Y₄Hf₂TiSnO₁₄ (C2/m)
functional: LDA
remark: doubtful: it includes the strain energy of another functional's geometry
ΔH_mix relative to Y₄Ti₃SnO₁₄ (R3̄m) and Y₄Hf₃SnO₁₄ (R3̄m): 1.593 meV/atom